| crystal | space group | case | theory | remark | result |
|---|---|---|---|---|---|
| aqueous-phase scission of the silicon–oxygen bond in Si(OSiH₃)(OH)₂-OSiH₃ (a molecular model for SiO₂) by the HF₂⁻ ion | - | 6 extra explicit H2O, [etchant] = 1 M, associative pathway | PBE0-D3(BJ)/SMD//B3LYP-D4 | this method missed its lab check | ΔG‡ at 25 °C (maximum rise in G from the reactants or any prior minimum) 45.9 kJ/mol; log10(k_Eyring/s⁻¹) per bond at 25 °C with 1 mol/L etchant 4.7 |
| amorphous ternary oxide containing gallium and zinc in a mole ratio of 1 to 2 | - | Ga atom (bonded to 4 O; 3.05 Å from the defect) at an O vacancy (charge +2; the missing O was bonded to 1 Ga and 3 Zn; nearest metals Zn at 2.5 Å, Zn at 2.7 Å, Zn at 2.8 Å, Zn at 2.9 Å and Ga at 3.0 Å) | LAK on r2SCAN geometries | such values missed their lab check; a learned potential made the glass; includes a lasting rearrangement of the glass | nuclear quadrupole coupling constant C_Q of ⁷¹Ga 18.0 MHz |
| rutile O₂Sn | - | Be at the Sn position, charge state -2, off-center Be, free-carrier scattering neglected, defect concentration 1×10²⁰ cm⁻³ | r2SCAN + T-matrix and Boltzmann transport | this method missed its lab check on dopants that give free carriers | average defect scattering rate of 1.5 THz phonons from mass contrast alone 0.59 ns⁻¹; average defect scattering rate of 2 THz phonons from mass contrast alone 1.8 ns⁻¹; average defect scattering rate of 3 THz phonons from mass contrast alone 9.3 ns⁻¹; average defect scattering rate of 4 THz phonons from mass contrast alone 30 ns⁻¹; average defect scattering rate of 6 THz phonons from mass contrast alone 64 ns⁻¹; average defect scattering rate of 8 THz phonons from mass contrast alone 38 ns⁻¹ |
| Int-2 in the breaking of the silicon–oxygen bond of Si(OH)F₂–OSi(OH)₃ (cluster model for SiO₂) by aqueous OH⁻ with N(CH₃)₄⁺ | - | 3 further explicit waters, etchant at 1 mol/L, its parts already together, associative path; at this point: adduct | ωB97M-V/SMD//B3LYP-D4 | - | Wiberg bond index of the Si–O bond to the leaving group 0.66; q_IAO(central Si) 1.94 e; q_IAO(leaving O) -1.03 e |
| gaseous Ge(OEt)3 | - | name: triethoxogermanium | binary-encounter-Bethe (BEB) theory on G0W0 levels//ωB97X-D3(BJ) | not checked against measurements | Maxwellian EII rate coefficient at kT_e = 2 eV 5.2e-16 m³/s; Maxwellian EII rate coefficient at kT_e = 3 eV 4.5e-15 m³/s; Maxwellian EII rate coefficient at kT_e = 5 eV 3.1e-14 m³/s; Maxwellian EII rate coefficient at kT_e = 10 eV 1.7e-13 m³/s |
| ordinary Zn–O bond in the vicinity of the interface of amorphous Al₂O₃ on amorphous In₃GaZn₂O₈ | - | 0.6 Å into the amorphous In3GaZn2O8 from interface 2, total charge 0, reaction: Zn-O + H2 → Zn-H + H-O | RPBE | one path at one site in one model; may include a change elsewhere in the stack; the top is that of the reactants' approach, before the bond breaks; the reactants have a lower arrangement; not checked against measurements | Ea,fwd 0.19 eV |
| a free-standing (100) film of 6 cation layers cut from β (C2/m) Ga2O3 | - | indexed on a 12.2 × 3.0 × 5.8 Å cell, 2×1 cell, bare, doped with 1 Al for Ga per 35 Å² cell, dopants in the second cation layer | PBEsol on r2SCAN+rVV10 geometries | not checked against measurements | solution energy (taking up corundum and giving off β-Ga2O3) 0.179 eV per Al; dopant-induced shift in the vacuum-level step ΔE_vac (dopant side minus far side) 0.00 eV |
| HfN | Fm-3m | Cd diffusion via vacancies, N-substitutional, in a pair with V_N, rich limits at Δμi = 0 or zero vacancy formation energy, whichever is reached first, without other compounds | optB86b-vdW on r2SCAN geometries | the same calculation in r2SCAN missed its lab check; diffusion in real samples may be far faster | Q with thermal equilibrium vacancies (Hf-rich limit) 2.95 eV; Q with thermal equilibrium vacancies (N-rich limit) 4.61 eV |
| hydroxylated α-Al2O3(0001), with 15.3 bridging OH per nm² | - | band of the C-H stretch of CH bonded to two C and Ru (the higher in wavenumber of 2 such; one mode per cell) at the reacting site after the step Ru(chd)(CO)3 → Ru(chd)(CO)2* + CO (chd = 1,3-cyclohexadiene), 1.4 nm² cell | rev-vdW-DF2 | not checked against measurements; the product may have lower forms | IR intensity per cell with the field normal to the surface 0.4 km/mol |
| CH₃CH₂I* → C₂H₅* + I* on Ru(0001) precovered with 9.8 O/nm² | - | A = 1.02 nm² | rev-vdW-DF2 | this method missed its lab check on clean surfaces' barriers; a structure isn't fully relaxed | barrier height from the adsorbed reactant to the transition state 0.70 eV; transition-state energy relative to that on the clean surface, both referenced to the gas phase 0.80 eV |
| elementary step MoO₂Br₂* → MoOBr₂* + O* on the Si-terminated (110) surface of Mo₃Si at a preadsorbed Si coverage of 8.9 nm⁻² | - | A = 1.35 nm² | harmonic transition-state theory on optB88-vdW//rev-vdW-DF2 | the same calculation in rev-vdW-DF2 missed its lab check on clean surfaces' barriers; may be too fast, as any rise to the separated fragments isn't counted | log10 k_fwd (s⁻¹) at 200 °C 10.0; log10 k_fwd (s⁻¹) at 300 °C 10.5; log10 k_fwd (s⁻¹) at 400 °C 10.9; log10 γ at 300 °C, γ = reaction probability per gas-surface collision 0.0 |
| Si(100)-(2×1), with one OH and one H on each dimer, and every OH on the same side of the row | - | C atom (in C12H31MoN4; bonded to 3 H and C; one of 6 alike) of reacted Mo(NtBu)2(NMe2)2 (turned into C12H31MoN4 (with H from the slab, on O)), coverage 0.42 per nm² | r2SCAN on r2SCAN+rVV10 geometries | the surface is metastable, as it has a lower form; other products may be lower | Q_Bader of C (ground state) 0.01 e; final-state Bader charge of C, including the core-hole charge -1.08 e; increase in the adsorbate's Bader electron population with the core hole (an overestimate of the charge transfer) 0.13; initial-state C 1s CLS range over like atoms (max − min) 0.27 eV |